According to HISS, interstitial-type O defect near the boundary of non-crystalline La2O3 on non-crystalline SiO2 (2.0 Å into the amorphous SiO2 from interface 1, bonded to 1 La + 1 O + 1 Si at charge 0, bonded to 2 Si at charge -2, Fermi level at the VBM of amorphous La2O3, against O2 molecules) (remark: one site in one model; not converged with the cell's size; not checked against measurements) has a defect formation energy in charge state 0 of 1.30 eV.
At the r²SCAN+rVV10 level, (2×1)-reconstructed Ge(100) carrying one H on every dimer atom and 1.6 adsorbed HF/nm² (1.28 nm² cell) (remark: a rebuilt layer, which a real surface needn't reach) shows a number of broken back bonds per cell of 2.
At the r²SCAN on HSE06 geometries level, Ti at a substitutional site in cubic diamond (carbon) (charge +1, spin 1/2, about C1 symmetry, nucleus: C with 4 C at 1.48 to 1.57 Å, 2.68 Å from the atom with the most spin) (remark: in a test radical the isotropic part was over 25% off the all-electron value) shows an isotropic HFCC for ¹³C of 7.08 MHz and a dipolar ¹³C hyperfine coupling constant T (A∥ = a_iso + 2T) of 0.55 MHz.
According to PBEsol ΔSCF on HSE06 geometries, an N atom (bonded to 1 Ge at 1.81 Å and 3 Ga at 1.98 to 2.13 Å; bonded to the added Ge; 1.5 Å into the GaN from the interface at the Ga face (0001) of GaN) at a Ga dangling bond (backed by three N) with Ge in place of the Ga (charge +2; 1.3 Å into the GaN from the interface at the Ga face (0001) of GaN) in a stack of Al2SiO5 on GaN(0001) (remark: atoms' shifts narrowly missed their lab check; one small model of the interface) has a N 1s BE shift (reference: mean line position inside defect-free GaN) of 1.83 eV, a nitrogen 1s chemical shift excluding final-state screening, referred to the average photoemission line inside the GaN without the defect of 1.93 eV and a core-hole screening term in the nitrogen 1s photoemission shift from the mean line inside the GaN before the defect is introduced of -0.10 eV.
At the hybrid DFT (HSE06) level, a substitutional Cr impurity at the La site in A-lanthanum oxide (net spin 4 μB at charge -1 and 5 μB at charge -2, in a metastable form at charge -1) (remark: one charge is never the lowest (negative U); the spin is unsure; such barriers missed their lab check, and real ones can be far lower) shows a classical electron capture barrier at charge -1 from the configuration coordinate diagram of 0.00 eV and a Marcus barrier for electron capture in charge state -1 of 0.02 eV.
According to rev-vdW-DF2, an ordered monolayer of the phosphonic acid C10H6F17O3P (R-PO(OH)2 → RPO3H* + ½ H2, R = 1H,1H,2H,2H-perfluorodecyl) on unpassivated θ-TaN(0001), Ta-terminated (2.69 molecules per nm², 1 per cell) (remark: a packing that reacted further is lower, so the layer may not last) has a tail gauche bond count of 0 per cell, a mean molecule–substrate bond count of 3 per molecule and an average distance from the adsorbate's O to the surface Ta atoms it is bonded to of 2.19 angstrom.
According to PBEsol ΔSCF on HSE06+D3(BJ) geometries, a Hf atom (bonded to 5 O at 1.99 to 2.18 Å and 1 Hf at 3.56 Å; 2.0 Å from the defect's centre; 5.1 Å into the amorphous HfO2 from the interface) at an O vacancy (charge +1; spin moment 1 μB; 3.2 Å into the amorphous HfO2 from the interface) in a stack of amorphous HfO2 on monolayer WS2 (remark: atoms' shifts narrowly missed their lab check; one small model of the interface; the mean of any spin-split line; the frozen core made Hf's shifts 21% too large in test molecules) has a Hf 4f CLS vs. the same atom with the defect absent of 0.21 eV.
According to HISS, a defect pair of the Si self-interstitial and Bi at a substitutional site in Si (silicon) (net spin 1 μB at charge +2 and 0 μB at charge +1, in a metastable form at charge +1) (remark: one charge is never the lowest (negative U); it has rearranged away from the named sites; the pair isn't bound at some charges) has a configuration coordinate displacement ΔQ for the +2/+1 transition of 2.82 amu^½ Å and a maximum atomic displacement between charge states +2 and +1 of 0.48 angstrom.
At the DFT (r2SCAN) level, vacancy-mediated Ni diffusion in Ta2AlC (P6_3/mmc) (on Al's site, paired with a vacancy of Al) (remark: not checked against measurements; a lower path may be missing; activation energies built on it missed their lab check) shows a migration barrier within the (001) plane of 0.64 eV and an energy of the highest solute–vacancy exchange transition state above the lowest-energy solute–vacancy pair of 0.63 eV.
According to r²SCAN+rVV10, the etch step (*Ge)(*GeF)(*Si)SiF + H(g) → (*GeF)(*Si)SiHF + *Ge• (H• breaking the Si-Ge back bond, from the Si side) on F-terminated Si0.5Ge0.5(100)-(2×1) with one F per dimer atom (at a site with one Si that starts bonded to F at 1.59, Si at 2.35, Ge at 2.39 and Ge at 2.47 Å, whose 2.39 Å bond breaks, 1.22 nm² cell) (remark: one random arrangement of the alloy) has a length of the newly formed Si–H bond in the product of 1.48 angstrom.
At the DFT (r2SCAN) level, a Ga atom (bonded to 4 O; 2.92 Å from the defect) at an O vacancy holding one H (charge -1; as H on metal; the missing O was bonded to 2 In and 2 Ga; nearest metals In at 1.9 Å, Ga at 1.9 Å, Ga at 2.1 Å, In at 2.6 Å and Ga at 3.5 Å) in a-InGaO (In:Ga = 2:1) (remark: not checked against measurements; a learned potential made the glass; metals trap two of the electrons, and in HSE06 such forms are almost never as stable as charge +1; without the cell's charged background, about 0.2 eV higher per unit of positive charge; with the core hole its sign may differ) shows an initial-state Ga 1s core-level shift (CLS) from the mean Ga binding energy in the defect-free film of -0.22 eV and an initial-state Ga 1s core-level binding energy shift relative to the same atom in the defect-free structure of -0.13 eV.
At the HISS level, a substitutional Mo impurity at the Cd site in CdTe (cadmium telluride) (net spin 2 μB at charge +2 and 3 μB at charge +1) (remark: such values missed their lab check) shows a PL band width W(0 K) for electron capture by the +2 state of 0.13 eV.
At the DFT (PBEsol) level, the band of the bend of OH bonded to two Hf (the 3rd highest in wavenumber of 4 such; one mode per cell) at the reacting site after the step (O)2HfCl2* + H2O → (O)2HfCl(OH)* + HCl (earlier: HfCl4 binds at O-H and loses Cl as HCl, then the grafted group loses Cl as HCl to another O-H) on hydroxylated monoclinic HfO2(-111), with 2.3 terminal OH and 2.3 bridging OH per nm² (1.3 nm² cell) (remark: not checked against measurements; the product may have lower forms) shows an infrared band strength per cell for out-of-plane polarisation of 76 km/mol.
At the PBEsol on HSE06 geometries level, Cl on O's site next to N on O's site in beta-Ga2O3 (C2/m) (charge +1, spin 1/2, on the O site with 3 Ga at a mean 1.91 Å and the O site with 3 Ga at a mean 1.87 Å, about C1 symmetry, nucleus: Ga with 4 O at 1.82 to 1.88 Å, 3.4 Å from the atom with the most spin) (remark: the isotropic part lacks core polarization) shows a ⁶⁹Ga isotropic hyperfine coupling of -10.4 MHz and a dipolar hyperfine coupling T(⁶⁹Ga) (A∥ = A_iso + 2T) of 0.45 MHz.
According to DFT (PBEsol), monoclinic (P21/c) HfO2 with K on 6.25% of the cation sites and compensating vacancies on 4.69% of the O sites (stress-free, one quasi-random Hf30K2O61 cell) (remark: not checked against measurements; the polar phase is strongly distorted) has a total energy difference with respect to the polar Pca2_1 polymorph of -48.6 meV per formula unit.
At the rev-vdW-DF2 level, the reaction Al(CH3)2Cl* → Al(CH3)2* + Cl* on Al/Ni-terminated NiAl(110) precovered with 1.2 iPr-amd per nm² (1.64 nm² cell, iPr-amd: N,N'-diisopropylacetamidinate) shows a breaking Al-Cl bond distance at the TS of 2.84 angstrom, an imaginary frequency of the transition state (magnitude, rigid slab) of 62 1/cm, a net QTAIM charge on the adsorbate in the transition state of -0.21 e and a ΔZPE‡ (forward) of -0.02 eV.
According to r²SCAN+rVV10 + harmonic transition-state theory on rescaled r²SCAN geometries and vibrations, S diffusing interstitially in Ti5Si3 (pentatitanium trisilicide) (P6_3/mcm) (in the fastest direction, along [001]) (remark: not checked against measurements; a lower path may have been missed) has a log10 diffusivity (m²/s, T = 100 °C) of -52.7, a log10 diffusivity (m²/s, T = 400 °C) of -32.0, a log10 diffusivity (m²/s, T = 800 °C) of -22.4, an effective activation energy of diffusivity, −kB d(ln D)/d(1/T), at 400 °C of 3.43 eV and a log₁₀[D₀/(m² s⁻¹)] at 400 °C of -6.3.
According to LAK on r²SCAN geometries, an O atom (bonded to 4 Zn; 2.71 Å from the defect) at interstitial H (charge -1; as H on metal; nearest metals Zn at 1.6 Å, Zn at 1.7 Å, Zn at 2.3 Å, Zn at 2.5 Å and Ga at 2.9 Å) in amorphous Ga-Zn oxide (Ga:Zn = 1:2) (remark: such values missed their lab check; a learned potential made the glass; usually not the lowest form at this charge) has a ¹⁷O quadrupole coupling C_Q (eQV_zz/h) of -2.59 MHz.
At the r²SCAN+rVV10 level, an MFM capacitor at V = 0 (film: Pca21 Hf0.5Zr0.5O2 (001), both electrodes: RuO2 (100) with O termination) (8 cation planes thick, ordered alloy, rutile RuO2 strained to fit the film, abrupt single-domain model, polarization counted from cubic fluorite, with 1/2 H added for each outermost cation at its top interface, polarized away from the top interface) (remark: not checked against measurements) shows a ratio of the out-of-plane polarization in the middle of the film to that of the bulk of 77 %.
According to DFT (r2SCAN), an O atom (bonded to 3 In and 1 Zn; 2.56 Å from the defect) at an O vacancy with one H 2.2 Å away (charge -1; as H on metal; the missing O was bonded to 1 In, 1 Ga and 2 Zn; the metals nearest to the vacant site are Zn at 1.4 Å, Ga at 1.5 Å, Zn at 2.0 Å, In at 2.4 Å and Zn at 3.4 Å) in amorphous InGaZnO_x (In/Ga/Zn molar ratio 4/2/3) (remark: such values missed their lab check; a learned potential made the glass; it may ionize in a larger cell; metals trap two of the electrons, and in HSE06 such forms are almost never as stable as charge +1) has a ¹⁷O quadrupole coupling C_Q (eQV_zz/h) of -3.23 MHz and an asymmetry ηQ of the quadrupole coupling tensor of 0.53.
According to rev-vdW-DF2, the reaction Ti(N(CH3)2)Cl2* → Ti(N(CH3)2)Cl* + Cl* on Si-terminated C49-TiSi2(021) (axes a < c < b) has a breaking Ti-Cl bond distance at the TS of 2.88 angstrom, an imaginary frequency of the transition state (magnitude, rigid slab) of 48 1/cm, a net QTAIM charge on the adsorbate in the transition state of -0.56 e and a ΔZPE‡ (forward) of -0.01 eV.
According to PW6B95-D3(BJ)//ωB97X-D3(BJ), the product complex of the gas-phase abstraction SiH(N(CH3)2)3 + F → Si(N(CH3)2)3 + HF (doublet) (remark: not checked against measurements) has a 298 K enthalpy referenced to the isolated reactants of -208.9 kJ/mol.
According to r²SCAN+rVV10, an MFM capacitor at V = 0 (film: Pca21 ZrO2 (111), both electrodes: Ru (0001)) (6 cation planes thick, hcp Ru strained to fit the film, abrupt single-domain model, polarization counted from cubic fluorite, polarized from bottom to top, with one O vacancy just under cation plane 2 from the bottom (by its place in the cubic fluorite), on a site that is threefold in the bulk, one per 46 Å², neutral cell, planes counted from the interface that the polarization points away from) (remark: not checked against measurements; the defect may be spread over several sites) has a layer-resolved defect-induced band shift vs. EF (cation layer 1) of -0.07 eV, a layer-resolved defect-induced band shift vs. EF (cation layer 2) of -0.03 eV, a layer-resolved defect-induced band shift vs. EF (cation layer 3) of -0.07 eV, a layer-resolved defect-induced band shift vs. EF (cation layer 4) of -0.03 eV, a layer-resolved defect-induced band shift vs. EF (cation layer 5) of -0.01 eV and a layer-resolved defect-induced band shift vs. EF (cation layer 6) of 0.00 eV.
According to DD-PBE0 on HSE06 geometries, a substitutional Cd impurity at the Si site in alpha-quartz silica (P3_221) (charge -1, spin 1/2, about C1 symmetry, nucleus: O with 1 Si at 1.57 Å and 1 Cd at 2.05 Å, 2.97 Å from the atom with the most spin) has an isotropic ¹⁷O hyperfine constant A_iso of -5.41 MHz, a ¹⁷O dipolar hyperfine coupling T (A∥ = a_iso + 2T) of -2.33 MHz and an integrated spin magnetization in the atom's Voronoi volume of 0.011 electrons.